First-principles data

According to DFT (PBE), FeCu2GeS4 in Fmm2, orthorhombic (+1.5% shear strain between [010] and [001]) has a net magnetic moment μ of 0.00 μB per atom.
According to DFT (PBEsol), 4H-SrMnO3 in P63/mmc (+2.4% uniaxial strain along [1-100]) (remark: not the ground state) has a net magnetic moment μ of 0.60 μB per atom.
According to r2SCAN meta-GGA, nickel (Ni) in Fm-3m, cubic has a net magnetic moment μ of 0.72 μB per atom. Experimentally, it has a saturation moment per atom of 0.6 μB (bulk value).
At the DFT (PBEsol) level, Co2GdKO6 in P4/mmm, tetragonal (on the lattice of KScCo2O6) shows a net magnetic moment μ of 1.09 μB per atom.
According to DFT-LDA, CoRu2MnGe2 in P3m1, trigonal (on the lattice of MnFe2CoGe2) has a net magnetic moment μ of 0.66 μB per atom.
At the r2SCAN meta-GGA level, FeLi3B3O7 in P-1, triclinic shows a net magnetic moment μ of 0.00 μB per atom.
At the DFT (PBEsol) level, a 2D form of AlFeO2Cl2 (remark: not the ground state) shows a net magnetic moment μ of 0.73 μB per atom.
According to rev-vdW-DF2, CoIrBi2O6 in P4mm, tetragonal has a net magnetic moment μ of 0.17 μB per atom.
According to DFT (PBEsol), Ni3Co in R-3m, rhombohedral (-0.5% uniaxial strain along [0001]) has a net magnetic moment μ of 0.88 μB per atom. Experimentally, unstrained Ni3Co (Fm-3m) has a saturation moment per atom of 0.9 μB (extrapolated to 0 K and infinite field, magnetic induction).
According to DFT (PBEsol), a 2D form of Mn2GeO2 has a net magnetic moment μ of 1.12 μB per atom.
At the DFT (PBEsol) level, a sheet of PdTaVS6 shows a net magnetic moment μ of 0.22 μB per atom.
At the PBE+U level, Mn2Na2KO4 in Cmcm, orthorhombic shows a net magnetic moment μ of 0.78 μB per atom.
According to DFT (PBE), BaTi3O6 in P4/mmm has a net magnetic moment μ of 0.17 μB per atom.
At the WC level, RuCoNi in P3m1 (+2% biaxial strain in the (0001) plane) shows a net magnetic moment μ of 0.57 μB per atom.
At the DFT (PBEsol) level, TiSi3C3Sn in P3m1 shows a net magnetic moment μ of 0.04 μB per atom.
At the PBE0 level, Cu2Ag2TeO6 in C2/m, monoclinic (on the lattice of Na2Cu2TeO6) shows a net magnetic moment μ of 0.00 μB per atom.
According to DFT (PBEsol), iron diantimonide (FeSb2) in Pnnm, orthorhombic (on the lattice of RuSb2) has a net magnetic moment μ of 0.27 μB per atom.
At the DFT (PBEsol) level, GaTiO3 in R3c, rhombohedral shows a net magnetic moment μ of 0.20 μB per atom.
At the r²SCAN+rVV10 level, HfMnSi in P63/mmc, hexagonal (on the lattice of BeHfSi) shows a net magnetic moment μ of 0.58 μB per atom.
According to rev-vdW-DF2, manganese ditelluride (MnTe2) in Pa-3, cubic has a net magnetic moment μ of 1.00 μB per atom.
At the rev-vdW-DF2 level, CdCl2-type nickel(II) chloride (+2% biaxial strain in the (0001) plane, other dimensions held) shows a net magnetic moment μ of 0.67 μB per atom.
According to PBE+U, Be3CoO4 in Amm2 (remark: not the ground state) has a net magnetic moment μ of 0.38 μB per atom.
At the r2SCAN meta-GGA level, MnK2Si2O6 in C2221, orthorhombic shows a net magnetic moment μ of 0.45 μB per atom.
At the PBE+U level, CoAu2F8 in P21/c shows a net magnetic moment μ of 0.00 μB per atom.
At the RPBE level, In2NiCo in P4/mmm, tetragonal (-2.4% biaxial strain in the (001) plane) shows a net magnetic moment μ of 0.18 μB per atom.
At the DFT-LDA level, NiMo in P4/mmm, tetragonal shows a net magnetic moment μ of 0.00 μB per atom.
At the DFT (PBE) level, iron(III) oxide (Fe2O3) in R-3c, rhombohedral (+1% uniaxial strain along [1-100]) shows a net magnetic moment μ of 0.40 μB per atom. Experimentally, unstrained Fe2O3 (α (hematite), R-3c) has a saturation moment per atom of 0.002 μB (in a saturating field, along perpendicular to [111], weak ferromagnetic moment of canted antiferromagnet).
According to TPSS, L12 Pt3Mn in Pm-3m has a net magnetic moment μ of 1.07 μB per atom. When it is measured, the saturation moment per atom is 1.03 μB (Cu3Au type, 77 K).
At the DFT (PBE) level, Ba2FeWO6 in Fm-3m (+2% biaxial strain in the (001) plane, other dimensions held) shows a net magnetic moment μ of 0.40 μB per atom.
At the DFT (PBE) level, Fe3Ru3La2Si4 in P2/m, monoclinic shows a net magnetic moment μ of 0.35 μB per atom.
According to vdW-DF2, Co2SiGe in P4/mmm, tetragonal (+2% uniaxial strain along [110], other dimensions held) has a net magnetic moment μ of 0.34 μB per atom.
According to PW91, ZnMn2CdTe4 in R3m, rhombohedral (+1.6% uniaxial strain along [11-20], other dimensions held) has a net magnetic moment μ of 1.25 μB per atom.